DFT results

the (001) Hf₂Ti₂N₃ surface (C2/m) was studied in r2SCAN, where its specific surface energy equals 2.18 J m⁻².
InGa₂N₃ (P6₃mc) was studied in DD-r2SCANH with spin-orbit coupling, where its theoretical bandgap energy equals 1.96 eV.